gaseous TiCl4(thf)⁺, doublet, cation of: tetrachloro(tetrahydrofuran)titanium / ωB97X-D3(BJ) / maximum Cl-Ti-O angle 152 °